Computed values

Compound  System  Method  Remark  Result
bare Si(100) p(2×2) surface with tilted dimers  surface Si atom (bonded to 3 Si, and to F of the adsorbate; 0.6 Å below the adsorbate-free surface's top heavy atom) beside intact adsorbed CH3F, coverage = 0.85/nm2  HSE06 ΔSCF on r2SCAN+rVV10 geometries  -  Si 2p3/2 XPS binding energy referred to the vacuum level of the surface before adsorption and calibrated to a single measured peak 105.33 eV; Si 2p3/2 CLS relative to the substrate component 1.03 eV
(101) face of alpha-cristobalite (SiO2) bearing 4.9 silicon-bonded CH3 groups per square nanometer  surface Si atom (bonded to 3 O, and to C of the adsorbate; 2.3 Å below the adsorbate-free surface's top heavy atom) beside reacted CO (turned into C2H3O (with CH3 from the slab, on Si)), coverage = 0.61/nm2  r2SCAN ΔSCF on r2SCAN+rVV10 geometries  its lab check passed, but had no case like this; other products may be lower  Si 2p3/2 XPS binding energy referred to the vacuum level of the surface before adsorption and calibrated to a single measured peak 107.11 eV; Si 2p3/2 CLS relative to the substrate component -0.36 eV; initial-state contribution to the Si 2p3/2 core-level shift relative to the substrate peak -0.17 eV; ΔBE_final(Si 2p3/2) vs. substrate peak -0.19 eV